DFT results

At the rVV10 level, Cu2MoBr6 (R-3) (-1.2% biaxial strain in the (0001) plane) shows a net moment of 0.22 μB per atom.
According to DFT (PBEsol), magnetite (Fe3O4) (Fd-3m) (+1.5% uniaxial strain along [001]) has a net moment of 0.86 μB per atom. Measurements on unstrained Fe3O4 (magnetite, Fd-3m) find a saturation moment per atom of 0.57 μB (approximate value).
According to DFT (r2SCAN), Ta₂Fe₂MoNi (C2/m, monoclinic) has a net moment of 0.31 μB per atom.
At the r2SCAN+rVV10 level, ZnVF₆ (P312, trigonal) (using the ZnNbF₆ cell parameters) shows a net moment of 0.12 μB per atom.
At the optB88-vdW level, Na₂Rh (Fm3̄m, cubic) shows a net moment of 0.24 μB per atom.
According to DFT (PBEsol), InMnSn (P4/nmm) has a net moment of 0.96 μB per atom.
According to DFT (PBEsol), YMn2Zn (R3m) has a net moment of 0.00 μB per atom.
According to DFT-LDA, Mn₃Ge (I4/mmm, tetragonal) (+1% biaxial strain parallel to (100), zero out-of-plane strain) (remark: not the ground state) has a net moment of 1.08 μB per atom. When unstrained Mn3Ge (D0_22, I4/mmm) is measured, the saturation moment per atom is 0.23 μB (298 K, composition Mn3.4Ge).
According to PBEsol+SOC, Pb₂CrO₄ (I4/mmm, tetragonal) (using the Ba₂CrO₄ cell parameters) has a net moment of 0.28 μB per atom.
At the DFT (r2SCAN) level, NbMnRuIr (F4̄3m, cubic) (+1% (111) biaxial strain) shows a net moment of 1.23 μB per atom.
At the MS-PBEl level, Fe2Co3Ge (P-3m1) (-3% uniaxial strain along [0001]) shows a net moment of 1.77 μB per atom.
According to rev-vdW-DF2, IrPtRu₂Ni₄Si₄ (I4mm, tetragonal) has a net moment of 0.05 μB per atom.
According to MS2, FeIr₂Cd₃ (P4/mmm, tetragonal) (using the FeIr₂Al₃ cell parameters) has a net moment of 0.44 μB per atom.
At the DFT (r2SCAN) level, MnCoIrSn (Pmmm) (remark: doubtful: it relaxed to a cell whose proportions differ from the given one's by over 8%) shows a net moment of 1.28 μB per atom.
At the GAM level, Co9CuPd2 (Immm) shows a net moment of 1.46 μB per atom.
At the LDA+U level, Ba2CoSbO6 (Fm-3m) (remark: not the ground state) shows a net moment of 0.40 μB per atom.
At the MS1 level, Zr6Cr3IrPt2 (Cmmm) shows a net moment of 0.20 μB per atom.
At the DFT (r2SCAN) level, Mn₅SbAs₄ (Immm, orthorhombic) shows a net moment of 2.00 μB per atom.
According to DFT (PBEsol), Co₄Cu₅ (I4/mmm, tetragonal) has a net moment of 0.71 μB per atom.
At the PBEsol+SOC level, ScZrCoZn (P4mm) (+4.5% shear strain between [001] and [100]) shows a net moment of 0.14 μB per atom.
According to DFT (PBEsol), TiTaCo₂Ge₂ (P4mm, tetragonal) (using the TiTaV₂Ge₂ cell parameters) has a net moment of 0.05 μB per atom.
At the r2SCAN+rVV10 level, Mn₂IrIn (F4̄3m, cubic) (remark: not the ground state) shows a net moment of 2.02 μB per atom.
At the TM level, α-Sr₂VO₄ (I4/mmm, tetragonal) shows a net moment of 0.14 μB per atom.
According to SOGGA, Zn₂VO₄ (Fd3̄m, cubic) has a net moment of 0.14 μB per atom.